DFT results

Task: estimate the TPSS result for anti-Ruddlesden–Popper Ca$_4$As$_2$O (under uniaxial strain of +2% in the [001] direction).
Answer: harmonic mean of the directional hole effective masses 0.327 mₑ

Task: estimate the DFT (LDA) result for zinc chloride (R$\bar{3}$m) (remark: doubtful).
Answer: harmonic mean of the directional hole effective masses 1.520 mₑ

Q: What does mBJ give for SnGe$_3$Si$_2$N$_8$ (Pm) (remark: doubtful)?
A: The harmonic mean of the directional hole effective masses is 2.101 mₑ.

Task: estimate the GFN1-xTB (tight binding) result for PbSi4C5 (R3m).
Answer: harmonic mean of the directional hole effective masses 1.557 mₑ

Task: estimate the DFT-PBEsol result for Au8O3S (P-42m) (-0.8% biaxial strain in the (001) plane).
Answer: harmonic mean of the directional hole effective masses 0.255 mₑ, strain energy E$_s$ 0.117 meV/atom and avg. in-plane stress (+ = tension) -0.119 GPa

Task: estimate the rev-vdW-DF2 result for SnGeSe$_2$ (Pmn2$_1$) ((010) biaxial strain, ε$_∥$ = +1.6%, ε$_⊥$ = 0).
Answer: harmonic mean of the directional hole effective masses 0.261 mₑ, strain energy E$_s$ 3.226 meV/atom and avg. in-plane stress (+ = tension) 1.317 GPa

Q: What does DFT-PBE give for SnSiGe2O8 (P2/m) (+1.12% shear strain between [001] and [010])?
A: The harmonic mean of the directional hole effective masses is 1.484 mₑ, the strain energy E$_s$ is 0.496 meV/atom and the stress in shear is 1.408 GPa.

Task: estimate the PBE+D3(BJ) result for SnSSe (P3m1) (+1.6% biaxial strain in the (0001) plane, other dimensions held).
Answer: harmonic mean of the directional hole effective masses 0.715 mₑ, strain energy E$_s$ 4.918 meV/atom and avg. in-plane stress (+ = tension) 2.151 GPa

Q: What does vdW-DF-cx give for In2Ga6Te3Se5 (P3m1)?
A: The harmonic mean of the directional hole effective masses is 0.114 mₑ.

Q: What does DFT-PBEsol give for InGa3O6 (Cm) (remark: doubtful)?
A: The harmonic mean of the directional hole effective masses is 0.601 mₑ.

Q: What does RPBE give for α-Si3N4 (P31c)?
A: The harmonic mean of the directional hole effective masses is 1.421 mₑ.

Task: estimate the PBE+D3(BJ) result for cesium magnesium fluoride (Pm$\bar{3}$m).
Answer: harmonic mean of the directional hole effective masses 1.368 mₑ

Q: What does DFT (LDA) give for BST50 (Amm2) (under uniaxial strain of +1.5% in the [001] direction) (remark: doubtful)?
A: The harmonic mean of the directional hole effective masses is 1.254 mₑ.

Task: estimate the DFT-PBEsol result for Al$_3$InP$_2$Sb$_2$ (R3m).
Answer: harmonic mean of the directional hole effective masses 0.205 mₑ

Task: estimate the DFT-PBE result for GaAlSb2 (Cm) (+2.25% shear strain between [100] and [010]).
Answer: harmonic mean of the directional hole effective masses 0.080 mₑ, strain energy E$_s$ 1.126 meV/atom and stress in shear 0.534 GPa

Q: What does GLLB-SC give for a 2D sheet of GeSb$_2$SeTe$_3$ (uniaxial Δa/a$_0$ = +1% at fixed transverse dimensions, with a the shortest lattice vector)?
A: The harmonic mean of the directional hole effective masses is 0.271 mₑ.

Q: What does DFT-r2SCAN give for TaTi2VO8 (Cm) (remark: doubtful)?
A: The harmonic mean of the directional hole effective masses is 4.685 mₑ.

Q: What does PBEsol+D3(BJ) give for a 2D sheet of cadmium zinc bromide CdZnBr$_4$?
A: The harmonic mean of the directional hole effective masses is 0.811 mₑ and the in-plane ⟨Y$_{2D}$⟩ is 33.11 N/m.

Task: estimate the PBEsol+U result for MgCdSe2 (R3m) (at 4.5 GPa).
Answer: harmonic mean of the directional hole effective masses 0.319 mₑ

Task: estimate the DFT-PBE result for iron arsenic sulfide (P2$_1$/c) ((100) biaxial strain, ε$_∥$ = -4.5%, ε$_⊥$ = 0) (remark: doubtful).
Answer: harmonic mean of the directional hole effective masses 1.171 mₑ, strain energy E$_s$ 85.35 meV/atom and avg. in-plane stress (+ = tension) -23.34 GPa

Q: What does mBJ give for ZnBeSeTe (P3m1)?
A: The harmonic mean of the directional hole effective masses is 0.383 mₑ.

Q: What does DFT-PBE give for MgCa2Zn2O5 (R3m)?
A: The harmonic mean of the directional hole effective masses is 0.982 mₑ.

Q: What does DFT (LDA) give for MoWS$_2$Se$_2$ (P$\bar{6}$m2)?
A: The harmonic mean of the directional hole effective masses is 0.760 mₑ.

Q: What does GLLB-SC give for CuLi$_2$TeS$_3$I (Cm) ((010)-plane biaxial strain: +2%) (remark: doubtful: the k-points may have missed a band edge, or a crossing of bands)?
A: The harmonic mean of the directional hole effective masses is 0.873 mₑ.